Calculated properties

Fe$_{4}$AsPCl$_{2}$ (P4mm) ((001) in-plane biaxial strain of +3%) was studied in PBE+D3(BJ), where its net magnetic moment μ equals 1.14 μB/atom.